DFT results

1. Cs2Rb2HgSb2 (R-3m): DFT-r2SCAN lowest q = 0 optical phonon frequency ν_opt (minus sign if imaginary) 19.22 cm^-1
2. MgIr2Sn2 (P4/nmm): AM05 E_f -0.1 eV/atom